DFT results

a single Zn adatom at a close-packed step of Ni(100) by r2SCAN+rVV10 → energy change on moving from the terrace to the foot of the step -0.318 eV